## MgLaScCd [#44]
MACE-MPA-0 (machine-learned potential) results
volume: 26.7 Å³ per atom

## Fe3RuSi4 [Im-3m]
r2SCAN+rVV10 results
remark: doubtful: it includes the strain energy of another functional's geometry
ΔH_mix relative to FeSi (Pm-3m) and RuSi (Pm-3m): 65.51 meV/atom